Computed values

compound & symmetry & system & theory & remark & result \\
\hline
unsupported (001) nanosheet comprising 6 cationic layers of m-Hf$_{0.5}$Zr$_{0.5}$O$_2$ (P21/c) & - & Hf and Zr in alternate planes, 2×1 cell, bare, doped with 2 Dy for Hf and 1 O vacancy per 53 Å² cell, dopants in the middle layers & r²SCAN on r²SCAN+rVV10 geometries & not checked against measurements; its sign can depend on which middle layer the dopants took & doping-induced shift in the vacuum-level offset (high-E$_{vac}$ side minus low-E$_{vac}$ side, as assigned before doping) -0.63 eV \\
reaction Pt(acac)2(g) + 2 BH3(g) → Pt(s) + 2 BH2OC(CH3)(CHC(CH3)(O))(g) + H2(g) & - & acac: acetylacetonate & optB88-vdW//rev-vdW-DF2 & this method missed its lab check, putting depositions too far uphill & reaction energy (electronic) -4.96 eV; free energy change of the reaction at 200 °C, 1 bar of each gas -4.81 eV; free energy change of the reaction at 300 °C, 1 bar of each gas -4.79 eV; free energy change of the reaction at 400 °C, 1 bar of each gas -4.77 eV \\
SnF$_4$ in its bulk form & I4/mmm & etch reaction SnF4(s) + 3 CH3OH(g) → SnF(OCH3)3(g) + 3 HF(g) & RPBE//r²SCAN+rVV10 & only r2SCAN+rVV10 has a lab check's verdict & total reaction energy per atom removed 1.28 eV \\
HfO$_2$:Y,H (antipolar Pbca, Y = 6.25% of cations, H = 3.12% of anions) & - & relaxed lattice parameters and positions (zero stress), one Hf$_{30}$Y$_2$O$_{62}$H$_2$ SQS, no configurational averaging & HSE06 on r²SCAN+rVV10 geometries & not checked against measurements & energy relative to the polar orthorhombic Pca2_1 phase -9.7 meV per formula unit \\
wurtzite AlN & P6$_3$mc & carbon-on-aluminum substitution, charge 0, Cs symmetry, local vibrational mode: the highest of 3 & DFT-r2SCAN & - & ν$_{harm}$ 971 cm^-1; harmonic wavenumber ν̃ with the defect's carbon-12 atom replaced by carbon-13 946 cm^-1 \\
amorphous SiBCN network in which 8% of the atoms are hydrogen (simulation cell Si$_{28}$B$_{24}$N$_{54}$C$_8$H$_{10}$) & - & reaction Si-N + HBr → Si-Br + H-N of one molecule with one Si-N bond, min. found across such bonds & PBE0-D3(BJ) on r²SCAN+rVV10 geometries & the same calculation in r2SCAN+rVV10 missed its lab check on reaction energies; the glass is a bond-switching model; this glass's gap and easiest reactions may be those of defects & reaction energy ΔE referenced to the isolated molecule and the bare glass, negative if favorable -1.54 eV \\
(100) silicon with a 2×1 dimer reconstruction and every dimer atom singly Cl-terminated & - & etch step (*Si)SiCl3 + H2O(g) → *SiH + SiCl3(OH)(g) (H2O breaking the last Si-Si back bond; once the site has reacted with 2 Cl2), 1.18 nm² surface cell & HSE06-D3(BJ)//r²SCAN+rVV10 with a CCSD(T) cluster correction & r2SCAN+rVV10 missed its lab check on barriers; includes the strain of a crowded layer; may include the relief of strain in an etched pit; the saddle covers only part of the step; the saddle may be that of another motion & reverse barrier from the adsorbed products 4.12 eV \\
amorphous In-Zn-O with In:Zn = 1:2 & - & O atom (of those within 4 Å) whose 1s level changes most at an O vacancy (charge 0) & DFT-r2SCAN & such values missed their lab check; a learned potential made the glass; some sites may ionize in a larger cell; some sites aren't minima in HSE06; some sites include a lasting rearrangement of the glass & 26-site mean of the magnitude of C_Q = eQV_zz/h for O-17 2.89 MHz; ¹⁷O NMR quadrupolar coupling magnitude abs(C_Q), lowest of 26 sites 1.22 MHz; unsigned ¹⁷O QCC (C_Q), max. over 26 sites 5.66 MHz; 1σ spread in the magnitude of C_Q(¹⁷O) across 26 sites 1.26 MHz; site-averaged magnitude of C_Q for ¹⁷O coordinated to 2 In and 2 Zn (8 sites) 2.61 MHz; site-averaged magnitude of C_Q for ¹⁷O coordinated to 1 In and 2 Zn (3 sites) 4.41 MHz \\
amorphous Ga-Zn-O with Ga:Zn = 1:1 & - & Zn atom (bonded to 4 O; 3.85 Å from the defect) at interstitial H (charge -1; as a hydroxyl; nearest metals Zn at 2.4 Å, Ga at 2.4 Å, Zn at 2.4 Å, Zn at 2.6 Å and Ga at 3.2 Å) & HSE06 on r²SCAN geometries & such values missed their lab check; a learned potential made the glass; metals trap two of the electrons; includes a lasting rearrangement of the glass; the sign means little, as η is near 1 & C_Q (e²qQ/h) of ⁶⁷Zn -21.4 MHz \\
hydroxylated monoclinic ZrO2(-111), with 4.5 bridging OH per nm² & - & reaction O-H* + AlMe2(OiPr) → O-AlMe(OiPr)* + CH4 (first ligand exchange), 1.33 nm² cell & r²SCAN+rVV10 & - & theoretical band gap of the thin slab before the reaction step (surface states included) 4.43 eV; theoretical thin-slab band gap with surface states for the activated complex 3.61 eV; theoretical thin-slab E$_g$ including surface states after reaction and desorption of any gaseous byproduct 4.38 eV \\
free-standing (001) slab of polar orthorhombic (Pca21) Hf$_{0.5}$Zr$_{0.5}$O$_2$ with 6 cation layers & - & polarization parallel to c, Hf and Zr on alternate planes, 1×2 cell, 2 × (OH⁻ added at the polarization's positive face, H⁺ added at its negative face), 2 Sc substituting Hf and 1 O vacancy per 53 Å² cell, dopants in the middle layers of the film & one-shot HSE06 on r²SCAN+rVV10 orbitals and geometries & not checked against measurements; sensitive to the arrangement of H; the k-mesh can miss a band edge & IE (positive polar face) 7.56 eV; ionization potential of the negatively polarized surface 7.86 eV; EA of the positively polarized surface 2.20 eV; electron affinity χ of the negatively poled surface 2.50 eV; theoretical band gap (counting any surface states) 5.36 eV \\
4H-SiC & P63mc & B on Si's site next to Sc on Si's site, 4H polytype, charge -1, spin 1/2, on the hexagonal site of Si and the quasi-cubic site of Si, about Cs symmetry, nucleus: Sc with 5 C at 2.09 to 2.81 Å, part of the defect, 2.15 Å from the atom with the most spin & DFT-HSE06 & transition-metal guests' couplings missed their lab check & ⁴⁵Sc principal hyperfine coupling constant (smallest in magnitude) 69.5 MHz; principal ⁴⁵Sc hyperfine coupling constant (second largest in magnitude) 72.1 MHz; eigenvalue of the hyperfine matrix A(⁴⁵Sc) with the largest absolute value 166 MHz; core-polarization contribution to the ⁴⁵Sc isotropic hyperfine coupling constant -15.2 MHz \\
gas-phase dissociation BMe3(PMe3) → BMe3 + PMe3 & - & - & B2GP-PLYP-D3(BJ)//ωB97X-D3(BJ) & not checked against measurements & D_0 0.72 eV \\
OH-terminated α-cristobalite SiO$_2$(101) with 4.9 single Si-OH groups per nm² & - & band of the Ru-C stretch of CH bonded to two C and Ru (mixed with the skeletal bend at C bonded to three C and Ru; skeletal bend at Ru bonded to five C and two O; one mode per cell) at the reacting site after the step O-H* + Ru(EtCp)(dmpd) → O-Ru(dmpd)* + EtCpH (dmpd = 2,4-dimethylpentadienyl), cell area 1.6 nm² & DFT-PBEsol & such values missed their lab check in r2SCAN+rVV10; the product may have lower forms & ν̃_harm 451 cm^-1 \\
Ni(acac)2 adsorbed on Ni/Si-terminated NiSi(111) precovered with 3.9 CH3 per nm² & - & 1.54 nm² cell, acac: acetylacetonate & rev-vdW-DF2 & - & adsorbate net charge from Bader charge analysis -1.71 e; adsorption-induced work function change -0.84 eV; ω$_{max}$ of the adsorbate (harmonic) 3113 cm^-1 \\
tetragonal Ti$_2$CN & I4$_1$/amd & vacancy-mediated migration of nickel, alloy with ordered site occupancy, diffusing atom at a Ti lattice site, forming a pair with a missing Ti atom & RPBE on r²SCAN geometries & the same calculation in r2SCAN missed its lab check & activation energy of diffusion at a fixed vacancy concentration 2.95 eV \\
SiH$_2$I$_2$* on Mo$_3$Si(110) (Si-terminated) with 7.4 Br per nm² pre-adsorbed & - & surface cell area 1.35 nm² & rev-vdW-DF2 & - & adsorbate net charge from Bader charge analysis 0.01 e; adsorption-induced work function change 0.09 eV; ω$_{max}$ of the adsorbate (harmonic) 2204 cm^-1 \\
Ge(111) covered by 1 ML H (one per top Ge atom) & - & etch step (*Ge)SiI3 + I(g) → *Ge• + SiI4(g) (I• breaking the last Si-Ge back bond, from the Si side), 1.25 nm² surface cell & rev-vdW-DF2//r²SCAN+rVV10 & r2SCAN+rVV10 missed its lab check on barriers; a barrierless path may exist; semilocal DFT tends to lower or remove radicals' barriers; without the halogen atom's spin-orbit coupling & E$_{TS}$ − E$_{separated}$ reactants -0.09 eV \\
initially bare tetragonal SrTiO3(001), SrO-ended, after adsorbing 5.0 HCl per nm² & - & 1.21 nm² cell & r²SCAN+rVV10 & a rebuilt layer, which a real surface needn't reach; from a provisional projection & mean ICOHP of the intact back bonds to Sr, Ti before the modification (surface O bonded to 1 H of the added atoms) -2.21 eV; mean ICOHP of the intact back bonds to Sr, Ti after the modification (surface O bonded to 1 H of the added atoms) -1.49 eV \\
adsorbate-free Al(111) surface & - & ordered monolayer of the alkyne C12H5F17 (R-C≡CH → RCC* + ½ H2, R = 1H,1H,2H,2H-perfluorodecyl), grafting density 2.9 molecules/nm², 1 per simulation cell & r²SCAN+rVV10 on rev-vdW-DF2 geometries & not checked against measurements & work function of the unfunctionalized surface 4.13 eV \\
OsAl & Pm-3m & free-standing 0.42 nm thick (110) film, 2 atomic layers, 300 K, current along [1-10] & PBEsol on rescaled r²SCAN geometries & not checked against measurements & ballistic conductance per unit width for a Fermi level shift of -0.2 eV 6.98 G₀/nm; ballistic conductance per unit width for a Fermi level shift of -0.1 eV 7.03 G₀/nm; ballistic conductance per unit width for a Fermi level shift of +0.1 eV 7.35 G₀/nm; ballistic conductance per unit width for a Fermi level shift of +0.2 eV 7.30 G₀/nm \\
gas-phase dissociation Ti(MeCp)H3⁺ (rearranged) → Ti(MeCp)H2 + H⁺ & - & - & ωB97M-V//ωB97X-D3(BJ) & not checked against measurements; unsure, as CCSD(T) disagrees & dissociation energy at 0 K 8.18 eV \\
amorphous In-Zn-O with In:Zn = 1:5 & - & In atom (with a share of the trapped electrons; neighbours O at 2.13, 2.14 and 2.15 Å; nearest metal Zn at 2.50 Å; 3.14 Å from the defect) at interstitial H (charge -1; as a hydroxyl; nearest metals Zn at 2.5 Å, Zn at 2.6 Å, Zn at 2.6 Å, Zn at 2.7 Å and In at 2.7 Å) & HSE06 ΔSCF on r²SCAN geometries & not checked against measurements; a learned potential made the glass; it may ionize in a larger cell; metals trap two of the electrons, and in HSE06 such forms are almost never as stable as charge +1; includes a lasting rearrangement of the glass; without the cell's charged background, about 0.2 eV higher per unit of positive charge & ΔE$_B$(In 3d) with respect to the pristine-film In average -0.45 eV \\
trigonal V$_2$N & P$\bar{3}$1m & $\mathrm{Os_{i}}$ migration & DFT-r2SCAN & - & net Bader charge of the Os atom in the transition state -0.83 e; m_Os at the TS 0 μB; relaxation volume at the saddle point 16.5 Å^3; nearest osmium-nitrogen distance at the transition state 2.11 Å; nearest osmium-vanadium distance at the transition state 2.31 Å \\
theta-Al$_2$O$_3$ & - & defect pair of a magnesium-on-aluminum substitution and the hydrogen interstitial, charge +1, spin 1/2, on the Al site with 6 O at a mean 1.93 Å, about C1 symmetry, nucleus: Mg with 6 O at 1.94 to 2.17 Å, part of the defect, 2.11 Å from the atom with the most spin & DD-PBE0 on HSE06 geometries & HSE06, which gave the structure, may spread the hole too far; the isotropic part lacks core polarization & ²⁵Mg Fermi contact term a$_{iso}$ 2.03 MHz; ²⁵Mg axial hyperfine parameter b (A∥ = a + 2b) -0.29 MHz \\
reduced-density amorphous InGaZnO$_4$ (ρ = 4.75 g cm⁻³) & - & In atom (with a share of the trapped electrons; neighbours O at 2.14, 2.16 and 2.18 Å; nearest metal In at 2.96 Å; 3.56 Å from the defect) at interstitial H (charge -1; as a hydroxyl; nearest metals In at 2.5 Å, Zn at 2.7 Å, Zn at 2.7 Å, In at 3.6 Å and Ga at 3.6 Å) & DFT-r2SCAN & a learned potential made the glass; metals trap two of the electrons, and in HSE06 such forms are almost never as stable as charge +1 & sphere-projected s population difference for the same atom (defective minus defect-free) 0.17 \\
cubic CaO & Fm$\bar{3}$m & decohesion between adjacent (110) planes, calcium and oxygen in the top layer of each fracture surface, split between planes spaced 1.69 Å apart & DFT-r2SCAN & on a k-mesh that may miss the band edges & theoretical band gap at a rigid opening of 0.15 Å 4.16 eV; theoretical band gap at a rigid opening of 0.3 Å 4.08 eV; theoretical band gap at a rigid opening of 0.45 Å 3.97 eV; theoretical band gap at a rigid opening of 0.6 Å 3.86 eV; theoretical band gap at a rigid opening of 0.8 Å 3.72 eV; theoretical band gap at a rigid opening of 1.05 Å 3.60 eV \\
RhCl(CO)$_2$(ads) on Rh(100) & - & - & detailed balance with unit sticking on RPBE//rev-vdW-DF2 & the same calculation in rev-vdW-DF2 missed its lab check on binding energies; some starts fell apart, so it may be short-lived & base-10 logarithm of the desorption rate constant in s⁻¹ at 200 °C -7.8; base-10 logarithm of the desorption rate constant in s⁻¹ at 300 °C -3.4; base-10 logarithm of the desorption rate constant in s⁻¹ at 400 °C -0.3 \\
monoclinic HfO$_2$ & P2$_1$/c & defect pair of a fluorine-on-oxygen substitution and a magnesium-on-hafnium substitution, charge state 0, total spin 1/2, O site with CN = 3 (avg. O–Hf 2.08 Å), point group ≈ C1 & DFT-HSE06 & this charge is never the stable one & spin population summed over all F atoms 0.00 electrons; spin population summed over all Hf atoms -0.03 electrons; spin population summed over all Mg atoms 0.00 electrons; spin population summed over all O atoms 1.03 electrons \\
C on Si's site near the interface of nitrided SiO2 on the polar faces of 4H-SiC & - & 0.9 Å into the amorphous SiO2 from interface 2, the C face, (000-1), of 4H-SiC against nitrided SiO2, at a site bonded to 1 C + 3 O & DFT-HSE06 & one site in one model; one charge is only metastable; includes a wider rearrangement of the stack; its depth differs with its charge; this method missed its lab check; includes rebonding & mass-weighted displacement ΔQ between charge states 0 and -2 24.1 amu^½ Å \\
Ga-site vacancy near the interface of Al$_2$O$_3$ on GaAs(001) terminated by Ga & - & 3.2 Å into the GaAs from interface 1, the upper cation-terminated (001) face of GaAs against Al2O3, at a site bonded to 4 As, Fermi level at the VBM of GaAs, against α-Ga & DFT-r2SCAN & one site in one model; includes a wider rearrangement of the stack; not converged with the cell's size; not checked against measurements & formation energy (q = 0) 2.53 eV \\
MgZnO$_2$ (Pmc21) with 3.12% of the O sites occupied by Cl (1.3×10²¹ cm⁻³) & - & ordered alloy, periodic array of neutral dopants, site beside 2 Mg and 2 Zn, at the undoped r2SCAN lattice, site symmetry m, no spin-orbit coupling & DFT-r2SCAN & not checked against measurements; another form is close in energy, and other methods may prefer it & electron Fermi energy referenced to the conduction band edge 1.074 eV \\